Simulation summary

orthorhombic CsNd$_{2}$CuSe$_{4}$ (Cmcm)
functional: PBEsol, harmonic
PBEsol average force constant of copper: 55 N/m